First-principles data

[spin-polarised G0W0@HSE06 (with PBE+U's spin-orbit coupling added)] InVF3 [Pm-3m], start: HSE06: band gap by G0W0 from HSE06 with spin-orbit coupling = 3.41 eV, splitting of the conduction edge between the spins by G0W0 from HSE06 with spin-orbit coupling = 0.00 eV
[r2SCAN0] Li₂MgF₄ [#91]: calculated band gap = 11.57 eV
[DD-r2SCANH with spin-orbit coupling] BiOI (bismuth oxyiodide) [#139]: calculated band gap = 2.37 eV; vs experimental value: BiOI (tetragonal, P4/nmm): band gap = 1.7 eV
[HSE06] NaBaAs [#194]: calculated band gap = 1.13 eV
[r2SCAN] MnFe2SiN4 [C2]: formation energy = -0.57 eV/atom
[PBE] Li₂MgGeO₄ (lithium magnesium germanate) [#31]: density = 3.25 g/cm³, energy above competing phases = -25 meV/atom, cohesive energy = 4.79 eV/atom
[r2SCAN] RbKS [#215]: formation energy = -1.23 eV/atom
[r2SCAN+rVV10] SnICl [#62]: net magnetic moment = 0.00 μB/atom
[r2SCAN] Mn3Al8O18 [R-3]: volume = 8.7 Å³/atom
[PBE] Cs2MgHg2Te4 [I-42d]: formation energy = -0.63 eV/atom
[r2SCAN] Na₃Mn₂NiP₃ [#67]: density = 3.49 g/cm³, energy above competing phases = 50 meV/atom, cohesive energy = 3.33 eV/atom, states at Fermi level = 0.32 per eV per atom
[HSE06] NaLiMg₂N₂ [#11]: calculated band gap = 1.94 eV